DFT results

Calculations on H penetration into Ti₅Si₃(0001) (Si/Ti termination) (without tunnelling corrections, from the most favourable surface site to the most favourable site in the first 2.15 Å below the surface, 2.1 H atoms/nm²) with RPBE + harmonic transition-state theory on rescaled rev-vdW-DF2 geometries and vibrations (remark: not checked against measurements) yield a log₁₀(k/s⁻¹) at 200 °C of 4.7, a log₁₀(k/s⁻¹) at 300 °C of 6.2 and a log₁₀(k/s⁻¹) at 400 °C of 7.3.
Calculations on B in-diffusion at the Si/Ti-terminated C54-TiSi₂(131) surface (axes a < b < c, 1.4 B atoms/nm², from its most stable site up to 2.15 Å deep to that 2.15 to 4.3 Å deep) with RPBE + harmonic transition-state theory on rescaled rev-vdW-DF2 geometries and vibrations (remark: not checked against measurements; the saddle leads to a state with a displaced host atom) yield a log₁₀(k/s⁻¹) at 200 °C of 0.6, a log₁₀(k/s⁻¹) at 300 °C of 2.8 and a log₁₀(k/s⁻¹) at 400 °C of 4.3.
Calculations on F out-diffusion at the stepped Rh(211) surface (absorbed F (up to 2.15 Å deep) to adsorbed, each in its lowest-energy site, 1.4 atoms/nm²) with BEEF-vdW + harmonic transition-state theory on rescaled rev-vdW-DF2 geometries and vibrations (remark: not checked against measurements; a host atom moved far off its site; the saddle leads to a state with a displaced host atom; almost no barrier, so only a formal rate) yield a log₁₀(k/s⁻¹) at 200 °C of 12.8, a log₁₀(k/s⁻¹) at 300 °C of 12.7 and a log₁₀(k/s⁻¹) at 400 °C of 12.7.
Calculations on outward F diffusion at W(100) (absorbed F (up to 2.15 Å deep) to adsorbed, each in its lowest-energy site, 1.2 atoms/nm²) with RPBE + harmonic transition-state theory on rescaled rev-vdW-DF2 geometries and vibrations (remark: not checked against measurements) yield a log₁₀(k/s⁻¹) at 200 °C of 8.2, a log₁₀(k/s⁻¹) at 300 °C of 8.8 and a log₁₀(k/s⁻¹) at 400 °C of 9.3.
Calculations on inward transport of oxygen atoms at the (101̄0)-oriented ruthenium surface (weakest-bound atom of a 10.1 atoms/nm² O adlayer (7 per supercell), from its preferred adsorption site to its preferred subsurface site in the top 2.15 Å, others still adsorbed) with RPBE + harmonic transition-state theory on rescaled rev-vdW-DF2 geometries and vibrations (remark: not checked against measurements; a lower route may have been missed; the saddle leads to a state with another adatom moved) yield a log₁₀(k/s⁻¹) at 200 °C of -17.0, a log₁₀(k/s⁻¹) at 300 °C of -11.8 and a log₁₀(k/s⁻¹) at 400 °C of -8.2.
With r²SCAN+rVV10 + harmonic transition-state theory on rescaled rev-vdW-DF2 geometries and vibrations, we obtain for outward migration of H at the tetragonal MoSi₂(110) surface with mixed Mo/Si termination (H coverage 9.3 nm⁻² (5 atoms/cell), the most weakly held atom returning from its lowest-energy site at depth ≤2.15 Å to its lowest-energy surface site, the rest remaining adsorbed, no tunneling) (remark: not checked against measurements) a log₁₀(k/s⁻¹) at 200 °C of 10.7, a log₁₀(k/s⁻¹) at 300 °C of 11.2 and a log₁₀(k/s⁻¹) at 400 °C of 11.5.
Calculations on inward transport of nitrogen atoms at the (111)-oriented molybdenum surface (N overlayer of areal density 5.8 nm⁻² (3 atoms per cell), most weakly held atom penetrating from its optimal site no more than 2.15 Å beneath the surface to its optimal site 2.15 to 4.3 Å beneath it, remainder left adsorbed) with BEEF-vdW + harmonic transition-state theory on rescaled rev-vdW-DF2 geometries and vibrations (remark: not checked against measurements) yield a log₁₀(k/s⁻¹) at 200 °C of -2.7, a log₁₀(k/s⁻¹) at 300 °C of 0.0 and a log₁₀(k/s⁻¹) at 400 °C of 2.0.
Calculations on F out-diffusion at the Ni/Si-terminated NiSi(111) surface (in the b < a < c setting, the least strongly adsorbed atom of 5.2 F atoms/nm² (4 atoms/cell), the others still on the surface, from the most stable site 2.15 to 4.3 Å below the surface to the most stable site in the top 2.15 Å) with BEEF-vdW + harmonic transition-state theory on rescaled rev-vdW-DF2 geometries and vibrations (remark: not checked against measurements) yield a log₁₀(k/s⁻¹) at 200 °C of 3.8, a log₁₀(k/s⁻¹) at 300 °C of 5.3 and a log₁₀(k/s⁻¹) at 400 °C of 6.4.
Calculations on inward transport of oxygen atoms at the (111)-oriented platinum surface (O overlayer of areal density 10.6 nm⁻² (5 atoms per cell), most weakly held atom penetrating from its optimal site no more than 2.15 Å beneath the surface to its optimal site 2.15 to 4.3 Å beneath it, remainder left adsorbed) with BEEF-vdW + harmonic transition-state theory on rescaled rev-vdW-DF2 geometries and vibrations (remark: not checked against measurements; the layer reconstructs the surface, and other reconstructions may be lower; the saddle leads to a state with a displaced host atom) yield a log₁₀(k/s⁻¹) at 200 °C of 3.1, a log₁₀(k/s⁻¹) at 300 °C of 4.8 and a log₁₀(k/s⁻¹) at 400 °C of 6.1.
Calculations on the reaction Si-N + HCl → Si-Cl + H-N of one molecule with one Si-N bond in silicon-rich hydrogenated amorphous silicon nitride (SiN:H) with 13% H (modelled as Si52N56H16) (at one 1.78 Å bond picked for a low transition state, with the attacked Si bonded to 3 N and 1 Si, and the leaving N to 3 Si at angles of 103° and 113° to the bond) with transition-state theory on r²SCAN+rVV10 (remark: not checked against measurements; the glass is a bond-switching model; may be several orders of magnitude too high; the attacked bond doesn't fully break; no tunnelling or back reaction) yield a log10 of the first-order rate constant in s⁻¹ at 25 °C for a molecule adjacent to the bond of 11.0 and a common logarithm of the rate per bond in s⁻¹ at sorption equilibrium with 1 bar of gas at 25 °C of 10.5.